Within r²SCAN+rVV10, triclinic C22H30N4O12Zn3 in #2 is found to have an average partial charge on nitrogen by Bader partitioning of -1.32 e, an average partial charge on hydrogen by Bader partitioning of 0.08 e, an average partial charge on zinc by Bader partitioning of 1.38 e, an average partial charge on carbon by Bader partitioning of 0.64 e and an average partial charge on oxygen by Bader partitioning of -1.27 e.
rhombohedral Ni2Mg3 in #148 was studied in r²SCAN, where its average partial charge on magnesium by Bader partitioning equals 1.47 e and its average partial charge on nickel by Bader partitioning equals -2.21 e.
Within r²SCAN, tetragonal CuPtSrAs2 in #129 is found to have an average partial charge on strontium by Bader partitioning of 1.44 e, an average partial charge on platinum by Bader partitioning of -0.79 e, an average partial charge on copper by Bader partitioning of 0.09 e and an average partial charge on arsenic by Bader partitioning of -0.37 e.
Within r²SCAN, tetragonal Al3ZnLa in #119 is found to have an average partial charge on lanthanum by Bader partitioning of 1.36 e, an average partial charge on zinc by Bader partitioning of -0.87 e and an average partial charge on aluminum by Bader partitioning of -0.16 e.
La2Rh in Pnma was studied in r²SCAN, where its average partial charge on lanthanum by Bader partitioning equals 1.03 e and its average partial charge on rhodium by Bader partitioning equals -2.05 e.
Within r²SCAN+rVV10, triclinic TlCsGeSe2S in #2 is found to have an average partial charge on cesium by Bader partitioning of 0.81 e, an average partial charge on thallium by Bader partitioning of 0.55 e, an average partial charge on germanium by Bader partitioning of 1.19 e, an average partial charge on selenium by Bader partitioning of -0.83 e and an average partial charge on sulfur by Bader partitioning of -0.89 e.
Within r²SCAN, orthorhombic Rh2V3Nb3 in #25 is found to have an average partial charge on niobium by Bader partitioning of 0.61 e, an average partial charge on vanadium by Bader partitioning of 0.66 e and an average partial charge on rhodium by Bader partitioning of -1.90 e.
Within r²SCAN, rhombohedral ZnPbF6 in #148 is found to have an average partial charge on lead by Bader partitioning of 2.53 e, an average partial charge on zinc by Bader partitioning of 1.57 e and an average partial charge on fluorine by Bader partitioning of -0.68 e.
Within r²SCAN, orthorhombic Al5Ru6Si in #65 is found to have an average partial charge on ruthenium by Bader partitioning of -1.85 e, an average partial charge on aluminum by Bader partitioning of 2.10 e and an average partial charge on silicon by Bader partitioning of 0.59 e.
trigonal CdLaRbCl6 in #163 was studied in r²SCAN+rVV10, where its average partial charge on rubidium by Bader partitioning equals 0.88 e, its average partial charge on lanthanum by Bader partitioning equals 2.13 e, its average partial charge on cadmium by Bader partitioning equals 1.23 e and its average partial charge on chlorine by Bader partitioning equals -0.71 e.
Within r²SCAN+U, rhombohedral PdNi3Mg3O8 in #166 is found to have an average partial charge on magnesium by Bader partitioning of 1.75 e, an average partial charge on nickel by Bader partitioning of 1.30 e, an average partial charge on palladium by Bader partitioning of 1.38 e and an average partial charge on oxygen by Bader partitioning of -1.32 e.
Within r²SCAN+rVV10, cubic OsCs2Cl6 in #225 is found to have an average partial charge on cesium by Bader partitioning of 0.87 e, an average partial charge on osmium by Bader partitioning of 1.52 e and an average partial charge on chlorine by Bader partitioning of -0.54 e.
orthorhombic Ga5Au3Sc2 in #36 was studied in r²SCAN, where its average partial charge on scandium by Bader partitioning equals 1.60 e, its average partial charge on gold by Bader partitioning equals -1.46 e and its average partial charge on gallium by Bader partitioning equals 0.24 e.
tetragonal Np3LiRb4O12 in #139 was studied in r²SCAN+U, where its average partial charge on rubidium by Bader partitioning equals 0.86 e, its average partial charge on lithium by Bader partitioning equals 0.94 e, its average partial charge on neptunium by Bader partitioning equals 2.86 e and its average partial charge on oxygen by Bader partitioning equals -1.08 e.
Within r²SCAN, tetragonal Ni2TiZr2 in #127 is found to have an average partial charge on zirconium by Bader partitioning of 1.30 e, an average partial charge on titanium by Bader partitioning of 0.73 e and an average partial charge on nickel by Bader partitioning of -1.66 e.
monoclinic Rb4SiO4 in #15 was studied in r²SCAN, where its average partial charge on rubidium by Bader partitioning equals 0.83 e, its average partial charge on silicon by Bader partitioning equals 3.27 e and its average partial charge on oxygen by Bader partitioning equals -1.65 e.